Simulation summary

Q: What does DFT (r2SCAN) give for Sc2TiSnN in P4/mmm?
A: The mean Bader effective charge QB of Sc is 1.47 e, the mean Bader effective charge QB of Ti is 1.12 e, the mean Bader effective charge QB of Sn is -2.02 e and the mean Bader effective charge QB of N is -2.04 e.

Task: estimate the DFT (r2SCAN) result for Y6SbAs2S3 in C2/m.
Answer: mean Bader effective charge QB of Y 1.77 e, mean Bader effective charge QB of Sb -1.78 e, mean Bader effective charge QB of As -1.95 e and mean Bader effective charge QB of S -1.64 e

Q: What does DFT (r2SCAN) give for Hf3RhCu2 in Cmmm?
A: The mean Bader effective charge QB of Hf is 1.42 e, the mean Bader effective charge QB of Rh is -1.88 e and the mean Bader effective charge QB of Cu is -1.19 e.

Q: What does DFT (r2SCAN) give for TbAl3 in R-3m?
A: The mean Bader effective charge QB of Tb is 1.11 e and the mean Bader effective charge QB of Al is -0.37 e.

Task: estimate the r²SCAN+rVV10 result for Tl3Nd2HoS6 in C2/m.
Answer: mean Bader effective charge QB of Tl 0.61 e, mean Bader effective charge QB of Nd 1.94 e, mean Bader effective charge QB of Ho 1.95 e and mean Bader effective charge QB of S -1.28 e

Q: What does r²SCAN+U give for Ba2Cu(OH)6 in P21/c?
A: The mean Bader effective charge QB of Ba is 1.64 e, the mean Bader effective charge QB of Cu is 1.18 e, the mean Bader effective charge QB of O is -1.30 e and the mean Bader effective charge QB of H is 0.56 e.

Task: estimate the r²SCAN+rVV10 result for Hg3Sb2Br2 in P-1.
Answer: mean Bader effective charge QB of Hg 0.16 e, mean Bader effective charge QB of Sb 0.24 e and mean Bader effective charge QB of Br -0.48 e

Q: What does r²SCAN+U give for Cs5CaNi4F15 in P63/mmc?
A: The mean Bader effective charge QB of Cs is 0.92 e, the mean Bader effective charge QB of Ca is 1.68 e, the mean Bader effective charge QB of Ni is 1.46 e and the mean Bader effective charge QB of F is -0.81 e.

Q: What does DFT (r2SCAN) give for Am6TeO12 in R-3?
A: The mean Bader effective charge QB of Am is 2.06 e, the mean Bader effective charge QB of Te is 3.32 e and the mean Bader effective charge QB of O is -1.31 e.

Task: estimate the DFT (r2SCAN) result for YZnAl in Pnma.
Answer: mean Bader effective charge QB of Y 1.54 e, mean Bader effective charge QB of Zn -1.46 e and mean Bader effective charge QB of Al -0.08 e

Q: What does DFT (r2SCAN) give for FeCo5Ir6 in P2/m?
A: The mean Bader effective charge QB of Fe is 0.79 e, the mean Bader effective charge QB of Co is 0.48 e and the mean Bader effective charge QB of Ir is -0.53 e.

Q: What does DFT (r2SCAN) give for SrMg7Al5 in Imm2?
A: The mean Bader effective charge QB of Sr is 1.24 e and the mean Bader effective charge QB of Al is -1.83 e.

Q: What does DFT (r2SCAN) give for Ag2MnCr2Se6 in C2/m?
A: The mean Bader effective charge QB of Ag is 0.44 e, the mean Bader effective charge QB of Mn is 1.19 e, the mean Bader effective charge QB of Cr is 1.26 e and the mean Bader effective charge QB of Se is -0.76 e.

Task: estimate the DFT (r2SCAN) result for La3PdCu3 in Imm2.
Answer: mean Bader effective charge QB of La 1.25 e, mean Bader effective charge QB of Pd -1.14 e and mean Bader effective charge QB of Cu -0.87 e

Q: What does DFT (r2SCAN) give for Mg6CuAg5 in Cmmm?
A: The mean Bader effective charge QB of Mg is 1.55 e, the mean Bader effective charge QB of Cu is -1.50 e and the mean Bader effective charge QB of Ag is -1.56 e.

Task: estimate the DFT (r2SCAN) result for Mg5Ga5Sn in P-6m2.
Answer: mean Bader effective charge QB of Mg 1.45 e, mean Bader effective charge QB of Ga -0.96 e and mean Bader effective charge QB of Sn -2.41 e